Calculated properties

At the HSE06 level, an added C atom (bonded to 1 O at 1.39 Å and 2 Si at 1.79 to 1.94 Å; 1.8 Å into the amorphous SiO2 from the interface at the C face (000-1) of 4H-SiC) at interstitial C (charge -1; spin moment 1 μB; 1.8 Å into the amorphous SiO2 from the interface at the C face (000-1) of 4H-SiC) in a stack of SiO2 on the polar faces of 4H-SiC (remark: one small model of the interface) shows an IAO partial charge on C in the ground state of -0.48 e.